formula, case, theory, remark, Re 5d AO contribution to the excess-electron MO (optimized anion) [%], Re 6s AO contribution to the excess-electron MO (optimized anion) [%], "r_rms (added-electron orbital, anion at its optimized geometry) [angstrom]"
gaseous ReH3, name: rhenium trihydride, ωB97M-V//ωB97X-D3(BJ), the ion may have a lower form, 58, 36, 1.8